We ran PBEsol+U on Y2MgRhO6 (P21/c) and found that its clamped-ion dielectric permittivity ε(∞) is 7.67, its vibrational part of the static dielectric constant is 11.9, its refr. index is 2.77, its linear birefringence is 0.377, its normal-incidence reflectivity from ε∞ is 0.220 and its optical polarizability is 18.5 Å³ per formula unit.
We ran r²SCAN+SOC on electrons in InNi₂Zr₂Sb (I4̄2d) (remark: The undoped crystal's own electrons and holes change the coefficient by 10 μV/K or more up to 10¹⁸ per cm³ at 600 K and up to 10¹⁹ at 900 K, and the second set's often at heavier doping and lower temperature too. Those values hang on the gap, and on giving electrons and holes the same relaxation time. HSE06 gives these bands a gap of 0.58 eV) and found that its maximum PF/τ at 300 K is 16 ×10¹⁰ W/(m K² s), its maximum PF/τ at 600 K is 37 ×10¹⁰ W/(m K² s) and its maximum PF/τ at 900 K is 61 ×10¹⁰ W/(m K² s).